First-principles data

We ran LAK on r²SCAN geometries on C-substituted GaSb (F-43m, 3.12% C occupancy on the Sb site, 5.5×10²⁰ cm⁻³) (periodically repeated neutral impurity, at the pure host's r2SCAN+rVV10 lattice constants, SOC not included) (remark: not checked against measurements) and found that its Fermi level below the valence band edge is 0.228 eV.

When diamond (Fd-3m) with B on 0.781% of the C sites (1.4×10²¹ cm⁻³) (periodic array of neutral dopants, at the undoped r2SCAN lattice, no spin-orbit coupling) is calculated with TASK on r²SCAN geometries (remark: not checked against measurements), the Fermi level below the valence band edge (undoped host with as many holes in rigid bands) is 0.383 eV and the density of states at the Fermi level (undoped host with as many holes in rigid bands) is 5.6e+21 per eV per cm³.

We ran LAK on r²SCAN geometries on Zn-substituted GaP (F-43m, 3.12% Zn occupancy on the Ga site, 7.7×10²⁰ cm⁻³) (neutral dopants in a periodic supercell, undoped r2SCAN lattice parameters, without SOC) (remark: not checked against measurements) and found that its Fermi level below the valence band edge (undoped host with as many holes in rigid bands) is 0.208 eV and its density of states at the Fermi level (undoped host with as many holes in rigid bands) is 5.7e+21 per eV per cm³.

When Si3Ge (P-4m2) with Ga on 0.521% of the Si sites (1.9×10²⁰ cm⁻³) (ordered alloy, periodic array of neutral dopants, site beside 2 Si and 2 Ge, at the undoped r2SCAN lattice, site symmetry mm2, no spin-orbit coupling) is calculated with LAK on r²SCAN geometries (remark: not checked against measurements; another form is close in energy, and other methods may prefer it), the Fermi level below the valence band edge (undoped host with as many holes in rigid bands) is 0.120 eV and the density of states at the Fermi level (undoped host with as many holes in rigid bands) is 2.6e+21 per eV per cm³.